compound  functional  result
B for Si in plane 2 (site 1, with 4 Si as neighbours) at a contact of amorphous Ti0.50Si0.50 on Si, sample 22  HSE06 (VASP, unrelaxed)  segregation energy E_seg from the bulk -0.69 eV; electron barrier height shift 0.579 eV
Pt migration along Si²⁺–O–Si⁴⁺ at the Si(110)/SiO2 interface under +0.5% strain (model D, across 30, ∠Si–O–Si = 163°)  HSE  defect formation energy relative to the atom in c-Si 2.25 eV; migration energy barrier 0.6 eV